First-principles data

compound; space group; case; functional; remark; result
ordered In0.875Ga0.125Sb; P-4m2; uniaxially strained by +0.8% along [110]; r2SCAN meta-GGA; -; "strain energy per atom 0.224 meV per atom; uniaxial stress (tension positive) 0.287 GPa"
ordered Cd0.5Zn0.5S; P-4m2; under biaxial strain of +1.6% in the (110) plane; Stillinger-Weber (force field); -; "strain energy per atom 3.489 meV per atom; average in-plane normal stress (+ tensile, − compressive) 1.547 GPa"
Fe2PdPtTe8; C2/m; -1% biaxial strain in the (001) plane; r2SCAN meta-GGA; doubtful; "strain energy per atom 0.924 meV per atom; average in-plane normal stress (+ tensile, − compressive) -0.609 GPa"
Al4ZrTi2O12; R-3; uniaxially strained by +1.5% along [11-20]; PET-OMat-S (machine-learned potential); -; "strain energy per atom 1.885 meV per atom; uniaxial stress (tension positive) 4.066 GPa"
Ca2MgPt4Ge3; P-4m2; under biaxial strain of -2% in the (110) plane; PET-OMat-S (machine-learned potential); -; "strain energy per atom 1.781 meV per atom; average in-plane normal stress (+ tensile, − compressive) -0.789 GPa"
Y2CoMnCSi2; Cm; -3% uniaxial strain along [001], other dimensions held; SevenNet-0 (machine-learned potential); -; "strain energy per atom 8.256 meV per atom; uniaxial stress (tension positive) -5.622 GPa"
ordered Hf0.75Zr0.25O2; I-42m; under biaxial strain of +1% in the (001) plane; GGA-PBEsol; -; "strain energy per atom 3.961 meV per atom; average in-plane normal stress (+ tensile, − compressive) 5.691 GPa"
Co2Ag3Al2; C2/m; under biaxial strain of -1.6% in the (001) plane; MACE-MPA-0 (machine-learned potential); -; "strain energy per atom 1.956 meV per atom; average in-plane normal stress (+ tensile, − compressive) -1.325 GPa"
LuSiO; R-3m; +2.25% shear strain between [11-20] and [1-100]; WC; -; "strain energy per atom 1.658 meV per atom; shear stress σ_s 1.471 GPa"
ordered Rb0.5Na2.5As; Immm; +1% biaxial strain in (010), no Poisson relaxation; PET-OMat-S (machine-learned potential); -; "strain energy per atom 0.652 meV per atom; average in-plane normal stress (+ tensile, − compressive) 0.314 GPa"
InGaO3; P6_1; uniaxially strained by -2% along [0001]; r2SCAN meta-GGA; -; "strain energy per atom 1.557 meV per atom; uniaxial stress (tension positive) -1.498 GPa"
Pb5STe2Se2; Imm2; +1.5% strain along the [010] axis, no transverse cell relaxation; PET-OMAD-S (machine-learned potential); -; "strain energy per atom 2.347 meV per atom; uniaxial stress (tension positive) 1.625 GPa"
BaGe2As2; P4_2mc; strained +4.5% in shear between [001] and [100]; SOGGA11; -; "strain energy per atom 4.986 meV per atom; shear stress σ_s 1.351 GPa"
CdPb4S5; I4/mmm; +2% strain along the [100] axis, no transverse cell relaxation; PET-OMAD-S (machine-learned potential); -; "strain energy per atom 2.449 meV per atom; uniaxial stress (tension positive) 1.577 GPa"
Sr2Ca2SiGe; Imma; under biaxial strain of +3% in the (001) plane; CHGNet 0.3.0+D3(BJ) (machine-learned potential); -; "strain energy per atom 6.985 meV per atom; average in-plane normal stress (+ tensile, − compressive) 1.213 GPa"
A15 Cr3Rh; Pm-3n; -1% biaxial strain in the (001) plane; SevenNet-l3i5 (machine-learned potential); -; "strain energy per atom 3.679 meV per atom; average in-plane normal stress (+ tensile, − compressive) -4.879 GPa"
Mg6Zn3HgS2Te8; Cm; +2% biaxial strain in (100), no Poisson relaxation; PET-MAD-S 1.6+D3(BJ) (machine-learned potential); -; "strain energy per atom 6.513 meV per atom; average in-plane normal stress (+ tensile, − compressive) 1.503 GPa"
trigonal Se; P3121; +3% uniaxial strain along [11-20]; r2SCAN+D3(BJ); -; "strain energy per atom 0.607 meV per atom; uniaxial stress (tension positive) 0.260 GPa"
CoGaGe; Pnma; under biaxial strain of -2.25% in the (001) plane; MACE-MPA-0 (machine-learned potential); -; "strain energy per atom 8.857 meV per atom; average in-plane normal stress (+ tensile, − compressive) -4.401 GPa"
V8Ga4BC3; R3m; under biaxial strain of +1.6% in the (0001) plane; PET-MAD-S 1.6 (machine-learned potential); -; "strain energy per atom 4.986 meV per atom; average in-plane normal stress (+ tensile, − compressive) 4.013 GPa"
Co2PdFe4; I4mm; under biaxial strain of -0.8% in the (110) plane; EAM (force field); -; "strain energy per atom 1.629 meV per atom; average in-plane normal stress (+ tensile, − compressive) -2.802 GPa"
GaAl2P3; P3m1; +1.6% strain along the [0001] axis, no transverse cell relaxation; r2SCAN meta-GGA; -; "strain energy per atom 2.808 meV per atom; uniaxial stress (tension positive) 2.805 GPa"
SnGeSe2; C2/m; -2% uniaxial strain along [0001]; GGA-PBEsol; -; "strain energy per atom 1.841 meV per atom; uniaxial stress (tension positive) -1.216 GPa"
N; P-1; +1.5% uniaxial strain along [010]; rev-vdW-DF2; -; "strain energy per atom -0.095 meV per atom; uniaxial stress (tension positive) 0.051 GPa"
InGa4P2As3; Imm2; under biaxial strain of -4.5% in the (001) plane; GFN1-xTB (tight binding); -; "strain energy per atom 30.08 meV per atom; average in-plane normal stress (+ tensile, − compressive) -4.809 GPa"
CuGa2PS2; I-4m2; +4.5% uniaxial strain along [001]; MACE-MPA-0 (machine-learned potential); -; "strain energy per atom 6.018 meV per atom; uniaxial stress (tension positive) 2.247 GPa"
CeCoGeH; P4/nmm; under biaxial strain of -2.4% in the (110) plane; CHGNet 0.3.0 (machine-learned potential); doubtful: it relaxed to a cell whose proportions differ from the given one's by over 8%; "strain energy per atom 5.529 meV per atom; average in-plane normal stress (+ tensile, − compressive) -2.651 GPa"
Pd8Sn3; C2/m; uniaxially strained by +3% along [100]; PET-OMAD-S (machine-learned potential); -; "strain energy per atom 2.766 meV per atom; uniaxial stress (tension positive) 1.800 GPa"
cinnabar-type mercury monoxide; -; uniaxially strained by +1% along [11-20]; r2SCAN+D3(BJ); -; "strain energy per atom 0.153 meV per atom; uniaxial stress (tension positive) 0.430 GPa"
CrPt7; I4/mmm; uniaxially strained by -3% along [001]; SevenNet-l3i5 (machine-learned potential); -; "strain energy per atom 5.384 meV per atom; uniaxial stress (tension positive) -3.547 GPa"
ilmenite-type nickel titanium trioxide; -; uniaxially strained by -1% along [0001]; rigid-ion Morse (force field); -; "strain energy per atom 0.835 meV per atom; uniaxial stress (tension positive) -2.543 GPa"
CeNF; R-3m; strained +3.6% in shear between [1-100] and [0001]; MACE-MPA-0 (machine-learned potential); -; "strain energy per atom 3.978 meV per atom; shear stress σ_s 2.442 GPa"